Computed values

* Ag3Te (space group Pm-3m): r²SCAN nearest-neighbour Ag–Ag distance 3.05 Å, closest Ag–Te contact distance 3.05 Å